Computed values

1. sulfur atom replacing iridium at the Σ3 [1$\bar{1}$0](112) symmetric tilt grain boundary in IrAl of CsCl type, solute concentration at the boundary of 1 atom/0.88 nm²: RPBE (remark: not checked against measurements) segregation energy from a substitutional site in bulk IrAl (negative if bound) (most stable site) -0.97 eV
2. Si occupying Al sites at the coincidence-lattice interface of IrAl(110) against Ta-terminated TaN(0001) (WC structure), substituting on the most compressed Al site, one solute atom per 1.14 nm², matched at 9:16 surface cells, rotated by 5.9°, TaN strained by -0.4% and -4.2%: r2SCAN meta-GGA (remark: not checked against measurements; an idealized interface, with no sites tried inside the TaN) segregation energy from a substitutional site in bulk IrAl (negative if bound) -0.50 eV